| compound | space group | case | method | enthalpy of formation [eV/atom] |
|---|---|---|---|---|
| rhombohedral Hf₂GaB | #160 | - | r²SCAN | -0.46 |
| trigonal NbSeSH | #156 | (3+3) SL | rVV10 | -0.82 |